DFT results

crystal  system  method  N-H distance at the transition state (a bond that the reaction forms) [Å]  C-H distance at the transition state (a bond that the reaction breaks) [Å]  lower bound on the transition state's imaginary frequency [cm-1]
β-Si3N4(0001) with 6.0 NH2 and 6.0 NH per nm²  reaction N-SiH(NMe2)2* + N → N-SiH(NMe2)(NMeCH2)* + NH (hydrogen abstraction by a radical; following N-H* + SiH(NMe2)3 → N-SiH(NMe2)2* + HNMe2; the grafted Si is bonded to one NH of the surface), 1.50 nm² cell  r²SCAN+rVV10  1.29  1.39  1351